Al3Ir (P63/mmc), Ir_Al, the 4f Al site / LAK + defect scattering theory (remark: not checked against measurements; the lattice has imaginary phonons in one or more functionals) / direction-averaged residual resistivity per atomic percent in the dilute limit: 66.1 μΩ cm per at.%